Simulation summary

When a nickel-for-chromium substitution (Ni_{Cr}) (site 2 of 2) in ordered CrW0.5Mo0.5C2 (space group Pmm2) (on 1 of 8 sublattice sites) is calculated with GGA-PBEsol, the substitution energy is 2.50 eV.
We ran DFT-LDA on Al5AsSe4 (space group Immm) and found that its formation enthalpy is -0.50 eV/atom.
We ran r²SCAN on the (11-20) surface of Sc4PtAu2Zn (space group R-3m) (9.4 Å film) and found that its density of electronic states g(E) within roughly 0.2 eV on either side of the Fermi level is 0.821 states/eV per atom.
When SnGeSi4 (space group P3m1) is calculated with DFT-LDA, the density of electronic states g(E) within roughly 0.4 eV on either side of the Fermi level is 0.099 states/eV per atom.
We ran HSE on a neutral gallium-on-arsenic antisite (Ga_{As}) in ordered Ga0.25Al0.75P0.75As0.25 (space group Amm2) (supercell of 32 atoms) (remark: doubtful: the moment doesn't fit the electron count, so bands are partly filled on this k-mesh) and found that its calculated widest DOS gap near the Fermi level EF is 0.533 eV, its calculated HOMO-LUMO energy gap ΔEHL is 0.000 eV, its total spin magnetic moment of the cell is 1 Bohr magnetons and its highest spin magnetic moment among all atomic sites is 0.194 Bohr magnetons.
We ran r²SCAN+D3(BJ) on Sb6S4Se2Te3 (space group Cm) and found that its cell parameter a is 21.05 Å, its unit-cell parameter b is 4.058 Å, its c-axis length is 10.11 Å, its density is 5.550 g/cm³, its average nearest-neighbor distance is 2.774 Å and its β (conventional cell) is 104.1 deg.
We ran GGA-PBEsol on the (110) facet of ScPt5Zn4 (space group P4/mmm) (t_film = 8.2 Å) (remark: doubtful) and found that its density of electronic states g(E) within roughly 0.2 eV on either side of the Fermi level is 0.488 states/eV per atom.
We ran r²SCAN on SrAu2Ag2 (space group I4/mmm) and found that its density of electronic states g(E) within roughly 0.4 eV on either side of the Fermi level is 0.328 states/eV per atom.
When Zr2GaB (space group R-3m) is calculated with GGA-PBEsol, the mean atomic volume is 17.2 Å3/atom.
We ran HSE on NiZnGeO4 (space group Cmcm) (remark: not the ground state) and found that its calculated widest DOS gap near the Fermi level EF is 3.499 eV, its calculated HOMO-LUMO energy gap ΔEHL is 3.499 eV and its highest spin magnetic moment among all atomic sites is 1.767 Bohr magnetons.
We ran r²SCAN on a gold-for-indium substitution (Au_{In}) (site 1 of 2) in bixbyite In2O3 (space group Ia-3) (on 1 of 16 sublattice sites) and found that its total spin magnetic moment of the cell is 2 Bohr magnetons and its highest spin magnetic moment among all atomic sites is 0.899 Bohr magnetons.
We ran HSE on the (100) facet of YFeGe (space group I4/mmm) (t_film = 4.0 Å) (remark: doubtful) and found that its workfunction is 3.37 eV.